Crystal; Symmetry; Case; Theory; Remark; Result
CuSnSeS2; C2/m; lattice parameters set to PdSnSeS2 values; PBEsol+DMFT; -; "largest lasting moment of a d shell in the paramagnet 0.044 μB; largest instantaneous moment of a d shell 0.455 μB; mass enhancement of the quasiparticles 1.017"
PtPd2; P-3m1; -; PBEsol+DMFT; -; "largest lasting moment of a d shell in the paramagnet 0.100 μB; largest instantaneous moment of a d shell 0.727 μB; mass enhancement of the quasiparticles 1.119"
Hf2TiAl; Fm-3m; -; PBEsol+DMFT; -; "largest lasting moment of a d shell in the paramagnet 1.099 μB; largest instantaneous moment of a d shell 1.884 μB; mass enhancement of the quasiparticles 2.030"
VZr2S6; P-31m; -; PBEsol+DMFT; -; "largest lasting moment of a d shell in the paramagnet 1.062 μB; largest instantaneous moment of a d shell 1.906 μB; mass enhancement of the quasiparticles 1.942"
Mo4Al; I4/m; -; PBEsol+DMFT; -; "largest lasting moment of a d shell in the paramagnet 0.073 μB; largest instantaneous moment of a d shell 1.747 μB; mass enhancement of the quasiparticles 1.100"
WNb; P21/m; -; PBEsol+DMFT; -; "largest lasting moment of a d shell in the paramagnet 0.093 μB; largest instantaneous moment of a d shell 1.714 μB; mass enhancement of the quasiparticles 1.050"
Be2GeTiP4; I-4; lattice parameters set to Be2GeSiP4 values; PBEsol+DMFT; -; "largest lasting moment of a d shell in the paramagnet 0.023 μB; largest instantaneous moment of a d shell 1.468 μB"
LaCoAl5; P4/mmm; under 6 GPa; PBEsol+DMFT; -; "largest lasting moment of a d shell in the paramagnet 0.070 μB; largest instantaneous moment of a d shell 1.328 μB; mass enhancement of the quasiparticles 1.088"
RuW2C2N; Amm2; -; PBEsol+DMFT; -; "largest lasting moment of a d shell in the paramagnet 0.098 μB; largest instantaneous moment of a d shell 1.604 μB; mass enhancement of the quasiparticles 1.083"
Sc3Zr2TiCo6; Cmmm; under biaxial strain of -2.4% in the (001) plane; PBEsol+DMFT; -; "largest lasting moment of a d shell in the paramagnet 0.351 μB; largest instantaneous moment of a d shell 1.608 μB; mass enhancement of the quasiparticles 1.574"
Cr2CuRuNi2Ga2; C222; -; PBEsol+DMFT; not the ground state; "largest lasting moment of a d shell in the paramagnet 2.626 μB; largest instantaneous moment of a d shell 3.113 μB"
CoPd2Al3; P4/mmm; -; PBEsol+DMFT; -; "largest lasting moment of a d shell in the paramagnet 0.315 μB; largest instantaneous moment of a d shell 1.351 μB; mass enhancement of the quasiparticles 1.458"
TiAuGa; F-43m; -; PBEsol+DMFT; -; "largest lasting moment of a d shell in the paramagnet 0.011 μB; largest instantaneous moment of a d shell 1.626 μB"
NbMn; Pm-3m; -; PBEsol+DMFT; -; "largest lasting moment of a d shell in the paramagnet 0.137 μB; largest instantaneous moment of a d shell 1.848 μB; mass enhancement of the quasiparticles 1.251"
ZrMoS2Te2; P-6m2; -; PBEsol+DMFT; -; "largest lasting moment of a d shell in the paramagnet 0.123 μB; largest instantaneous moment of a d shell 1.791 μB; mass enhancement of the quasiparticles 1.045"
ReFeB2; Amm2; lattice parameters set to MnFeB2 values; PBEsol+DMFT; -; "largest lasting moment of a d shell in the paramagnet 0.666 μB; largest instantaneous moment of a d shell 1.789 μB; mass enhancement of the quasiparticles 1.699"
NiCu3; Pm-3m; -; PBEsol+DMFT; -; "largest lasting moment of a d shell in the paramagnet 0.147 μB; largest instantaneous moment of a d shell 0.953 μB; mass enhancement of the quasiparticles 1.295"
TiCu3; Pm-3m; lattice parameters set to TiPd3 values; PBEsol+DMFT; -; "largest lasting moment of a d shell in the paramagnet 0.981 μB; largest instantaneous moment of a d shell 1.852 μB; mass enhancement of the quasiparticles 1.605"
CoAlSi; P21/m; -; PBEsol+DMFT; -; "largest lasting moment of a d shell in the paramagnet 0.088 μB; largest instantaneous moment of a d shell 1.295 μB; mass enhancement of the quasiparticles 1.166"
CoPd5; Cmmm; -; PBEsol+DMFT; -; "largest lasting moment of a d shell in the paramagnet 1.928 μB; largest instantaneous moment of a d shell 2.013 μB"
MnNbVO6; P1; on the lattice of CuNbVO6; PBEsol+DMFT; -; "largest lasting moment of a d shell in the paramagnet 4.663 μB; largest instantaneous moment of a d shell 4.700 μB"
NaFeO3; R-3c; -; PBEsol+DMFT; not the ground state; "largest lasting moment of a d shell in the paramagnet 2.751 μB; largest instantaneous moment of a d shell 3.041 μB"
TaVGa2; Pm; -; PBEsol+DMFT; -; "largest lasting moment of a d shell in the paramagnet 0.186 μB; largest instantaneous moment of a d shell 1.883 μB; mass enhancement of the quasiparticles 1.229"
LaRh2In2B; P4/mmm; -; PBEsol+DMFT; -; "largest lasting moment of a d shell in the paramagnet 0.129 μB; largest instantaneous moment of a d shell 1.215 μB; mass enhancement of the quasiparticles 1.120"